1. wurtzite InN (P63mc), Y on In's site, neutral: DFT (r2SCAN) Y self-force constant along the softest principal axis 14.5 eV/Å², on-site force constant of Y along the intermediate principal axis 16.8 eV/Å², on-site force constant of Y along the stiffest direction 16.8 eV/Å²